Simulation summary

FeMoF6 in P4/m
functional: DFT (r2SCAN)
magnetization μ_0M (r2SCAN): 0.00 T

Sc3Pd4 in R-3
functional: DFT (r2SCAN)
calculated electronic band gap: 0.00 eV

BaPbCu2F8 in I422
functional: DFT (r2SCAN)
calculated density: 5.57 g/cm3
formation energy with respect to competing phases: 9 meV atom⁻¹
atomisation energy per atom: 4.25 eV/atom

Cs2Ag2ZrTe4 in C222
functional: DD-r2SCANH with spin-orbit coupling
calculated electronic band gap: 2.41 eV